{"formula": "tetragonal CeCo2Ge2 (100) surface", "sg": "I4/mmm", "case": "d_slab = 4.0 Å", "xc": "DFT-PBEsol", "remark": "doubtful", "magnetic moment [μB/atom]": 0.0}